Computed values

At the rev-vdW-DF2 level, Nb substituting for Ta (site 1 of 2) in TaWMoP3 in P-6m2 (1 in 6) shows a density of states within about 0.4 eV of the Fermi level of 0.435 states/eV per atom.
At the r2SCAN level, Ti incorporated on the In sublattice (Ti_In) (11-fold site) in In3Pd2 in P-3m1, #164 (11.1% Ti doping) shows a density of states within about 0.4 eV of the Fermi level of 0.378 states/eV per atom.
According to HSE06, Al incorporated on the Ga sublattice (Al_Ga) in Ga3PdMg2 in P6_3/mmc, #194 (1 in every 18 substituted) has a density of states within about 0.4 eV of the Fermi level of 0.225 states/eV per atom.
At the HISS level, the neutral Sb vacancy (V_Sb) in SnAg6Sb in P4/mmm, #123 (supercell size: 32 atoms) shows a density of states within about 0.4 eV of the Fermi level of 0.236 states/eV per atom.
At the TM level, a neutral Si vacancy (5-fold site) in BaFeSi3 in I4mm (25-atom cell) shows a density of states within about 0.4 eV of the Fermi level of 0.656 states/eV per atom, a spin polarisation near the Fermi level of -35.23 %, a net spin moment of the cell of 6.781 μB and a largest spin moment on one atom of 1.997 μB.
At the r2SCAN+D3(BJ)-ATM level, PtZrGe in Pnma, #62 shows a density of states within about 0.4 eV of the Fermi level of 0.235 states/eV per atom.
According to PBEsol, SrAgAl6 in P4/mmm has a density of states within about 0.4 eV of the Fermi level of 0.276 states/eV per atom, a shear modulus (Hill average) of 28.75 GPa, a Young's modulus (Hill average) of 75.35 GPa, an elastic constant C11 of 104.3 GPa, an elastic constant C12 of 25.07 GPa and an elastic constant C13 of 61.53 GPa.
At the HSE03 level, a neutral Ag vacancy (8-fold site) in Sr7Pd2Ag2 in Imm2 (33-atom cell) shows a density of states within about 0.4 eV of the Fermi level of 0.551 states/eV per atom.
According to r2SCAN, C incorporated on the N sublattice (C_N) (site 4 of 7) in TiZr2Hf4N7 in R3m, #160 (14.3% C doping) has a density of states within about 0.4 eV of the Fermi level of 0.300 states/eV per atom.
According to PBEsol, Re substituting for Nb in Nb3Ir in Pm-3n (1 in 24) has a density of states within about 0.4 eV of the Fermi level of 0.797 states/eV per atom.
According to PBEsol, CuFe2S3 in Pnma has a density of states within about 0.4 eV of the Fermi level of 0.691 states/eV per atom.
According to LDA, O incorporated on the N sublattice (O_N) (site 2 of 3) in Al2Ti8C3N3 in P3m1, #156 (16.7% O doping) has a density of states within about 0.4 eV of the Fermi level of 0.417 states/eV per atom.
According to HSE06, vanadium incorporated on the W sublattice in CoRhW2 in I4/mmm, #139 (1 in every 16 substituted) has a density of states within about 0.4 eV of the Fermi level of 0.410 states/eV per atom.
According to r2SCAN, the neutral Sb vacancy (V_Sb) in SnLa6Sb in P4/mmm, #123 (supercell size: 32 atoms) has a density of states within about 0.4 eV of the Fermi level of 1.196 states/eV per atom.
At the HISS level, GaIn3Se4 in Pm-3m, #221 shows a density of states within about 0.4 eV of the Fermi level of 0.339 states/eV per atom and a highest zone-centre vibration of the computed cell of 143.7 cm⁻¹.
According to r2SCAN-L, Te incorporated on the P sublattice (Te_P) (site 3 of 4) in Ni3Hf4P8 in P-4m2, #115 (6.25% Te doping) has a density of states within about 0.4 eV of the Fermi level of 0.452 states/eV per atom.